DFT results

LiHS (lithium hydrosulfide) [Pmc2₁], manganese-on-lithium substitution (Mn_{Li}), 12.5% Mn | DFT (PBEsol) | lattice parameter along the a axis 6.113 Å | b-axis lattice constant 3.799 Å | lattice constant c 7.577 Å
PbGe₂SiO₈ [C2] | DFT (PBE) | lattice parameter along the a axis 7.113 Å | b-axis lattice constant 7.116 Å | lattice constant c 7.762 Å | β angle of the conventional unit cell 90.30 °
HgZn5S3Se3 [P3m1], Al substituting for Zn (site 5 of 5), 20% Al | DFT (PBEsol) | lattice parameter along the a axis 4.005 Å | lattice constant c 19.30 Å | average distance from the dopant site to its 4 nearest neighbors 2.438 Å | relative variation of the volume per atom 2.700 %
Si₂GeN₄ [P2₁/m] | DFT-LDA | lattice parameter along the a axis 7.691 Å | b-axis lattice constant 2.946 Å | lattice constant c 7.721 Å | calculated density 4.036 g/cc | mean nearest-neighbour distance 1.737 Å | β angle of the conventional unit cell 119.6 °
Ti₃TaSi₈ [Amm2], antimony-on-silicon substitution (Sb_{Si}) (next to 4 Si, 1 Ta and 3 Ti), 12.5% Sb | DFT (PBE) | lattice parameter along the a axis 7.420 Å | b-axis lattice constant 3.626 Å | lattice constant c 13.83 Å | average distance from the dopant site to its 8 nearest neighbors 2.768 Å | relative variation of the volume per atom 6.935 %
LiCuPO₄ [P1̄] | DFT (PBE) | lattice parameter along the a axis 5.836 Å | b-axis lattice constant 6.067 Å | lattice constant c 9.329 Å
Se₅S [P1], antimony-on-selenium substitution (Sb_{Se}) (site 2 of 5), 6.67% Sb | rev-vdW-DF2 (remark: doubtful) | lattice parameter along the a axis 4.106 Å
Al₂CS [R3m] | DFT (PBEsol) | lattice parameter along the a axis 3.433 Å | lattice constant c 18.04 Å
antifluorite lithium sulfide, nickel-on-lithium substitution (Ni_{Li}), 1 in 32 | DFT (PBE) | lattice parameter along the a axis 5.687 Å | average distance from the dopant site to its 4 nearest neighbors 2.414 Å | relative variation of the volume per atom -0.700 %
MgCdTe₂ [I4̄2d] | DFT (PBEsol) | lattice parameter along the a axis 6.457 Å | lattice constant c 12.95 Å | calculated density 4.821 g/cc | mean nearest-neighbour distance 2.792 Å | mean Mg–neighbor distance (4 nearest neighbors) 2.786 Å
W₂MoGe₂Si₄ [Imm2], bismuth-on-silicon substitution (Bi_{Si}) (next to 4 Ge, 1 Mo, 1 Si and 4 W), 1 in 12 | r2SCAN meta-GGA | lattice parameter along the a axis 3.291 Å | b-axis lattice constant 9.858 Å | lattice constant c 8.040 Å | average distance from the dopant site to its 10 nearest neighbors 2.767 Å | relative variation of the volume per atom 3.958 %
HfPtSe₄ [P2/m] | PBE+D3(BJ) | lattice parameter along the a axis 5.892 Å | b-axis lattice constant 3.740 Å | lattice constant c 6.104 Å | calculated density 8.518 g/cc | mean nearest-neighbour distance 2.574 Å | mean Hf–neighbor distance (6 nearest neighbors) 2.663 Å
Mg₂STe [Cm], chlorine-on-tellurium substitution (Cl_{Te}), under +2.4% of biaxial strain in the (11-20) plane (on the ordered crystal's own axes), 1 in 8 | DFT (PBE) | lattice parameter along the a axis 7.654 Å | b-axis lattice constant 4.217 Å | lattice constant c 7.187 Å | average distance from the dopant site to its 4 nearest neighbors 2.842 Å | relative variation of the volume per atom -0.227 %
ZnSiCS, sheet | DFT (PBE) | lattice parameter along the a axis 3.489 Å | mean nearest-neighbour distance 1.965 Å | geometric thickness (center to center of the outermost atoms) 3.180 Å | mean Zn–neighbor distance (3 nearest neighbors) 2.030 Å
InGaO₃ [R32], nitrogen-on-oxygen substitution (N_{O}) (next to 2 Ga and 2 In), 16.7% N | DFT (PBEsol) | lattice parameter along the a axis 5.311 Å | lattice constant c 13.90 Å | average distance from the dopant site to its 4 nearest neighbors 2.107 Å | relative variation of the volume per atom 1.687 %
CuInSe2 [R3m], I substituting for Se (next to 1 Cu and 3 In), 7.14% I | DFT (PBE) | lattice parameter along the a axis 4.195 Å | lattice constant c 20.58 Å | average distance from the dopant site to its 4 nearest neighbors 3.022 Å | relative variation of the volume per atom 2.739 %